compound & space group & functional & density [g/cm³] & mean distance to the nearest neighbour [Å] & lattice constant a [Å] & lattice constant b [Å] & lattice constant c [Å] & mean distance from Se to its 3 nearest neighbours [Å] \\
\hline
orthorhombic Ga2Se3 & #36 & r²SCAN+D3(BJ) & 5.378 & 2.418 & 3.806 & 19.58 & 6.235 & 2.514 \\